Calculated properties

## Sc2TaRh5B2 (space group P4/mbm)
r²SCAN results
unscreened Drude plasma frequency ħω_p: 3.96 eV
minimum unscreened ħω_p over polarizations: 1.85 eV
lowest plasmon frequency: 15.46 eV
solar absorptance of an opaque sample: 46 %
fraction of daylight transmitted by a 10-nm-thick film: 24 %
spectral width of the indefinite-permittivity range: 0.00 eV

## dysprosium disilicate (space group P-1)
r²SCAN results
elastic shear modulus: 55.8 GPa
elastic modulus (E): 148 GPa
Poisson's ratio σ: 0.33
D_calc: 6.26 g cm⁻³
B: 139 GPa
elastic anisotropy index Aᵁ: 1.3
experiment: density 6.09 g/cm³ (type B (triclinic), powder, X-ray density)

## BaRhPt2Ga4 (space group R-3m)
r²SCAN results
interband ε_2 at 0.5 eV: 26
interband ε_2 at 0.75 eV: 28
interband ε_2 at 1 eV: 34
interband ε_2 at 1.25 eV: 25
interband ε_2 at 1.5 eV: 17
interband ε_2 at 2 eV: 14

## Sc2Mg3AgAu2 (space group P-4m2)
r²SCAN results
Sc-site V_zz: -0.49 ×10²¹ V/m²
Sc-site field-gradient asymmetry parameter: 0.67
size of the Sc NMR quadrupolar coupling C_Q: 2.61 MHz
highest Sc NQR frequency: 0.534 MHz
Ag-site V_zz: 0.77 ×10²¹ V/m²
Ag-site field-gradient asymmetry parameter: 0.00